Calculated properties

Compound  Space group  Functional  Mean distance from Zr to its 12 nearest neighbours [Å]
yttrium zirconium boride (YZrB4)  Immm  PBE  2.622